Simulation summary

Co (100) [Fm-3m]/GaAs (100) [F-43m] stack by r²SCAN+rVV10 -> shortest distance across the interface 2.31 Å, interface dipole (ID) -1.31 eV
NbSb2 (20-1) [C2/m]/SrMg2N2 (10-11) [P-3m1] stack by r²SCAN+rVV10 -> shortest distance across the interface 2.24 Å, interface dipole (ID) 2.43 eV
Zr (10-10) [P63/mmc]/BaMg2As2 (10-11) [P-3m1] stack, coincidence cell 3 by r²SCAN+rVV10 -> shortest distance across the interface 2.78 Å, interface dipole (ID) 1.41 eV
NbAu2 (10-10) [P6/mmm]/Ta3N5 (001) [Cmcm] stack by r²SCAN+rVV10 -> shortest distance across the interface 2.01 Å, interface dipole (ID) 0.747 eV